Formula & Space group & System & Functional & Remark & Result & experiment \\
\hline
ordered ZrSe2.5S0.5 & Pm & - & GAM & - & reciprocal of the direction-averaged inverse hole effective mass 0.440 m₀ & - \\
Cd2SSe & P3m1 & - & PBEsol & - & reciprocal of the direction-averaged inverse hole effective mass 0.231 m₀ & - \\
MgLa2PbO6 & R-3 & - & PBEsol & doubtful & reciprocal of the direction-averaged inverse hole effective mass 1.780 m₀ & - \\
AgAlS2 & R3m & - & TASK & - & reciprocal of the direction-averaged inverse hole effective mass 0.681 m₀; 50th-percentile optical transition energy 7.484 eV & - \\
ordered MgZr0.5Ti0.5O3 & P4/mmm & - & r2SCAN & doubtful & reciprocal of the direction-averaged inverse hole effective mass 1.625 m₀ & - \\
BaTiS4 & C2/c & - & WC & doubtful & reciprocal of the direction-averaged inverse hole effective mass 1.083 m₀ & - \\
C6H4BrAsO2 & P1 & pressure: 2 GPa & rVV10 & - & reciprocal of the direction-averaged inverse hole effective mass 1.628 m₀ & - \\
C24H16S2 & P2_1/c & - & SCC-DFTB+LJ (tight binding) & doubtful & reciprocal of the direction-averaged inverse hole effective mass 4.870 m₀ & - \\
AgSeO3 & P2_1/m & - & EV93 & doubtful & reciprocal of the direction-averaged inverse hole effective mass 2.862 m₀ & - \\
h-BN & P63/mmc & - & MS2 & doubtful & reciprocal of the direction-averaged inverse hole effective mass 1.000 m₀ & - \\
C6H5N3OTe & P2_1 & pressure: 6 GPa & rVV10 & - & reciprocal of the direction-averaged inverse hole effective mass 1.996 m₀ & - \\
GaO & P41212 & - & HLE17 & doubtful & reciprocal of the direction-averaged inverse hole effective mass 7.958 m₀ & - \\
BaNa2GeSSe3 & Cm & (001)-plane biaxial strain: +1% & GLLB-SC & - & reciprocal of the direction-averaged inverse hole effective mass 1.181 m₀ & - \\
Bi6O8S & R-3 & - & r2SCAN & - & reciprocal of the direction-averaged inverse hole effective mass 1.679 m₀; 50th-percentile optical transition energy 5.423 eV & - \\
InTlF6 & P3 & - & r2SCAN & doubtful: it relaxed to a cell whose proportions differ from the given one's by over 8% & reciprocal of the direction-averaged inverse hole effective mass 2.608 m₀; relative energy vs. R-3 ordering -0.944 meV/atom & - \\
Mg2Cd5Se7 & R3m & - & r2SCAN & - & reciprocal of the direction-averaged inverse hole effective mass 0.376 m₀ & - \\
ZnO & R3m & (10-10)-plane biaxial strain: -2% & PBEsol & - & reciprocal of the direction-averaged inverse hole effective mass 0.378 m₀; strain energy per atom 5.671 meV/atom; average in-plane stress (tensile positive) -3.616 GPa & unstrained ZnO (wurtzite, P63mc): hole mass 0.59 m_e (single value) \\
ordered Mg0.4Hg0.4Zn0.2Te & I-4m2 & - & PBEsol & - & reciprocal of the direction-averaged inverse hole effective mass 0.164 m₀; GH 14.07 GPa; VRH Young's modulus 37.86 GPa; C11 64.80 GPa; C12 23.22 GPa & - \\
SrCu6F8 & R-3 & - & r2SCAN & doubtful & reciprocal of the direction-averaged inverse hole effective mass 5.452 m₀ & - \\
CuBSSe & Cc & pressure: 4 GPa & r2SCAN & - & reciprocal of the direction-averaged inverse hole effective mass 0.384 m₀ & - \\
Tl4CdHgSi2Te8 & P-42m & - & MVS & - & reciprocal of the direction-averaged inverse hole effective mass 0.506 m₀; 50th-percentile optical transition energy 4.217 eV & - \\
MgBeZn4S6 & Cm & +2% [100] uniaxial strain & PBEsol & - & reciprocal of the direction-averaged inverse hole effective mass 0.559 m₀; strain energy per atom 1.971 meV/atom; uniaxial stress (tension positive) 1.775 GPa & - \\
ordered Ba0.8Sr0.2O & I4/m & - & SCAN+rVV10 & - & reciprocal of the direction-averaged inverse hole effective mass 0.976 m₀ & - \\
Al2GaSe3 & C2/m & - & LDA & - & reciprocal of the direction-averaged inverse hole effective mass 0.730 m₀ & - \\